Computed values

- ZnCoO(PO4) (space group P-1): r2SCAN+U shifted to the HSE06 gap long-wavelength refractive index 1.98, electronic part of the relative permittivity (εel) 3.93, refractive index at 589 nm 2.09, static electronic birefringence 0.393, birefringence at 589 nm 0.554, Abbe number 9.2
- LiMn2(PO4)3 (space group P-1, no. 2): r2SCAN+U volume per atom 11.4 Å³ per atom